Computed values

We ran AM05 on ordered Ge₀.₃₇₅Sn₀.₆₂₅ [Fmm2] (remark: doubtful: it includes the strain energy of another functional's geometry) and found that its formation energy from the elements is 0.04 eV atom⁻¹.
When an Al₆Cu₂AgNi(0 1 0) slab [Cm] (8.2 Å thick layer) is calculated with GGA-PBEsol, the surface energy σ is 1.25 J/m2.
We ran r²SCAN on Hf₂MoNbO₈ [C222] and found that its formation energy from the elements is -3.14 eV atom⁻¹.
We ran GGA-PBEsol on a SnZrCa₂S₆(0 1 0) slab [P2₁/c] (14.0 Å thick layer) and found that its surface energy σ is 0.58 J/m2.
When a sheet of AlAsSiS [P3m1] (3 layers) is calculated with HSEsol, the CBM effective mass is 0.64 m_e.
When a neutral Br-on-Pb antisite in HgPbBaO₂Br₂ [Cm] (supercell size: 28 atoms, reference: pure elements) is calculated with GGA-PBEsol, the formation energy is 3.60 eV.
When As substituting for Sb in Ti6CSb [R-3] (1 in 4) is calculated with r²SCAN, the energy of substitution is -0.31 eV.
When a SnRu₂U₂(1 0 0) slab [P4/mbm] (7.5 Å thick layer) is calculated with PBEsol+SOC, the electronic DOS in a window of about ±0.2 eV centered on the Fermi energy is 2.276 states/eV per atom.
When an ultrathin sheet of PbFCl-type bismuth oxide bromide (1L) is calculated with rev-vdW-DF2, the electron affinity χ is 5.03 eV.
When Cd5ZnS4TeSe [Pm] is calculated with GGA-PBEsol, the directionally averaged hole effective mass (harmonic mean) is 0.233 m_e and the ΔH_mix relative to Cd₅ZnS₄Se₂ (Pmm2) and Cd₅ZnS₄Te₂ (Pmm2) is 0.665 meV/atom.
We ran r2SCAN+D3(BJ)-ATM on the (11-20) surface of InAl4AsSb4 [R3m] (4.3 Å film) and found that its electron affinity χ is 3.63 eV.
We ran GGA-PBEsol on a LiRb₂As(0 1 0) slab [Cmcm] (8.2 Å thick layer) and found that its surface energy σ is 0.39 J/m2.
When Ta substituting for Nb (4-fold site) in Nb3S [C2] (1 in 24) is calculated with HISS, the electronic DOS in a window of about ±0.4 eV centered on the Fermi energy is 0.370 states/eV per atom.
We ran GGA-PBEsol on a (001)-cut slab of NiHfSc (thickness: approx. 8 Å, indexing: ordered cell, substitution: Lu for outermost Sc) and found that its mean nearest-neighbor separation is 2.514 Å, its thickness between the outermost atoms is 6.767 Å and its separation between a replacement atom and the closest atom in the rest of the thin film is 2.674 Å.
When Ni replacing Mn in theta-manganese mononitride (1-in-16 replacement) is calculated with GGA-PBEsol, the electronic DOS in a window of about ±0.4 eV centered on the Fermi energy is 0.562 states/eV per atom, the spin polarization near EF is 6.78 % and the maximum spin magnetic moment on a single atom is 2.744 μ_B.
We ran HSE06+D3(BJ) on Rh replacing Se (site 1 of 3) in HfSe₃ (hafnium triselenide) [P2₁/m] (1-in-24 replacement) (remark: doubtful: it includes the strain energy of another functional's geometry) and found that its energy of substitution is 1.95 eV.
When a neutral H interstitial in Hf₂Ge [P6̄2m] (27-atom host supercell, Ge-rich regime) is calculated with HSE06 (remark: doubtful: it includes the strain energy of another functional's geometry), the formation energy is -0.55 eV.
We ran GGA-PBEsol on MoHfO₅ [C2/c] (remark: doubtful: it relaxed to a cell whose proportions differ from the given one's by over 8%) and found that its average electronic part of the relative permittivity is 3.874 and its isotropically averaged refractive index n(λ → ∞) is 1.968.
We ran LDA on a neutral C-on-B antisite in Pt₂CaB₂C [I4/mmm] (supercell size: 30 atoms, reference: pure elements) (remark: doubtful: it includes the strain energy of another functional's geometry) and found that its formation energy is 2.10 eV.
When Mn replacing In in ZB indium arsenide (12.5% Mn-doped) is calculated with GGA-PBEsol, the calculated HOMO-LUMO gap is 0.000 eV.
When the neutral B vacancy in NbSc₂B₆ [P6/mmm] (supercell size: 27 atoms, reference: pure elements) is calculated with r²SCAN, the formation energy is 3.77 eV.
We ran OFR2 on a neutral N-on-As antisite in B₃NPAs [Cm] (supercell of 24 atoms) and found that its electronic DOS in a window of about ±0.4 eV centered on the Fermi energy is 0.078 states/eV per atom.
We ran MACE-MPA-0 (machine-learned potential) on Pt3Al [I4/mcm] and found that its mean atomic volume is 15.1 A^3/atom.
When a Pt₂YbB(112̄0) slab [P6₂22] (3.6 Å thick layer) is calculated with GGA-PBEsol, the work function Φ is 3.82 eV.
When a Ni₃Rb₂S₄(1 1 0) slab [Fmmm] (5.0 Å thick layer) is calculated with WC (remark: doubtful: it includes the strain energy of another functional's geometry), the surface energy σ is 0.87 J/m2.
When Mg replacing In (site 8 of 8) in In₈PAs₃Sb₄ [Pmm2] (1-in-16 replacement) is calculated with GGA-PBEsol (remark: doubtful), the net spin magnetic moment per cell is 0.179 μ_B and the maximum spin magnetic moment on a single atom is 0.034 μ_B.
When Fe substituting for Cu (site 2 of 5) in Y2Cu7Al [P-4m2] (1 in 28) is calculated with GAM (remark: doubtful), the net spin magnetic moment per cell is 0.000 μ_B.
When an ultrathin sheet of Ga₄Te₂SeS is calculated with TM, the electron affinity χ is 3.91 eV.
When Ca2LaAu2 [P4/mbm] is calculated with r²SCAN, the cell parameter a is 7.943 Å, the lattice constant c is 4.423 Å, the ρ_calc is 7.294 g/cc, the mean nearest-neighbor separation is 3.091 Å and the minimum nearest-neighbour distance is 2.960 Å.
When a SnPb₄SeTe₄(112̄0) slab [R3̄m] (4.5 Å thick layer) is calculated with HSE06, the calculated direct gap Eg,dir is 1.667 eV.
When In replacing Mo in MoNbSi₂C₄ [P3m1] (1-in-4 replacement) is calculated with HSE06, the energy of substitution is 0.44 eV.
When Zr substituting for Hf in Sc3HfPd4 [R-3m] (1 in 4) is calculated with OFR2 (remark: doubtful: it includes the strain energy of another functional's geometry), the energy of substitution is 0.13 eV.